1. baddeleyite (O2Zr), Sr atom occupying a Zr lattice site neighboring a C atom occupying an O lattice site, charge -1, spin 1/2, on the O site with 3 Zr at a mean 2.09 Å, about C1 symmetry, nucleus: Zr with 6 O at 2.04 to 2.32 Å and 1 C at 2.27 Å, 2.27 Å from the atom with the most spin: DD-PBE0 on HSE06 geometries (remark: the isotropic part is numerically unsure by about 3 MHz; the isotropic part lacks core polarization) ⁹¹Zr isotropic hyperfine coupling constant 13.1 MHz